Calculations on loss of CO from gas-phase RuBr₂(CO)₂⁺ to form RuBr₂(CO)⁺ with ωB97M-V//ωB97X-D3(BJ) (remark: not checked against measurements; a ground state's spin is unsure) yield a dissociation energy at 0 K of 1.47 eV. Calculations on the Mo + Cl⁻ dissociation channel of gas-phase MoCl⁻ with ωB97M-V//ωB97X-D3(BJ) (remark: not checked against measurements; a ground state's spin is unsure) yield a dissociation energy at 0 K of 1.38 eV. With ωB97M-V//ωB97X-D3(BJ), we obtain for O⁺ elimination from TiOBr⁺ in vacuum to yield TiBr (remark: not checked against measurements; unsure, as CCSD(T) disagrees) a dissociation energy at 0 K of 12.54 eV. Calculations on gas-phase CO elimination from Fe(CO)₂(NO)₂⁻ yielding Fe(CO)(NO)₂⁻ with ωB97M-V//ωB97X-D3(BJ) (remark: not checked against measurements; spin-contaminated) yield a dissociation energy at 0 K of 1.03 eV.